First-principles data

[DFT (PBE)] WGeSi (No. 65), -2.4% biaxial strain in the (001) plane: D(E) averaged from about 0.2 eV below to about 0.2 eV above E_F = 0.146 states/eV per atom, E(ε) − E(0) = 28.19 meV per atom, avg. in-plane stress (+ = tension) = -13.58 GPa